r2SCAN run on Mn₂CoGe (space group Imm2, no. 44) finished: Bader volume averaged over Mn sites = 11.6 Å^3, Bader volume averaged over Co sites = 12.8 Å^3, Bader volume averaged over Ge sites = 16.4 Å^3
r2SCAN run on Y2Pt (space group Pnma) finished: elastic constant C11 = 104 GPa, elastic constant C12 = 52.4 GPa, elastic constant C13 = 56.0 GPa, elastic constant C22 = 113 GPa, elastic constant C23 = 59.7 GPa, elastic constant C33 = 113 GPa